DFT results

alpha-Al2O3, Cu replacing Al (Cu_Al), N↑ − N↓ equivalent to 2 μB at q = 0 and 1 μB at q = -1 / DD-r2SCAN (remark: such values missed their lab check) / vertical emission energy for radiative electron capture at charge state 0: 5.45 eV / E_opt (vertical), electron photoionization to the conduction band from charge -1: 8.03 eV / vertical PL energy, valence band hole captured by the defect at q = -1: 2.12 eV / vertical photoionisation energy for hole release from charge state 0: 4.70 eV